Simulation summary

Within PBEsol+D3, ordered MgSn0.5Si0.5N2 (I-4) (under biaxial strain of -4.5% in the (001) plane) is found to have a strain energy of 21.17 meV per atom and an average in-plane stress (tensile positive) of -6.693 GPa.